Simulation summary

Ba4 Cd1 O4 Se4 Zn3 (Pm) / PW91 (remark: doubtful: it includes the strain energy of another functional's geometry) / formation energy referenced to the Pm phases of BaZnOSe and BaCdOSe 2.582 meV/atom
Ba2 Cd1 O2 Se2 Zn1 (Pm) / MACE-MPA-0 (machine-learned potential) (remark: doubtful: the cell and its end members may not have kept one structure) / formation energy referenced to the Pm phases of BaZnOSe and BaCdOSe 8.370 meV/atom